1. substitutional zinc (Zn_Hf) near the interface in an amorphous HfO2-on-In3GaZn2O8 stack, both layers amorphous, layer: amorphous HfO2, distance from interface 2: 0.9 Å, bonded atoms: 8 O: r2SCAN meta-GGA (remark: one site in one model; shallow levels aren't counted; includes a wider rearrangement of the stack) equilibrium trap charge state with EF at Ev of a-In3GaZn2O8 1 e, equilibrium defect charge in the n-type limit, EF = EC of amorphous In3GaZn2O8 -2 e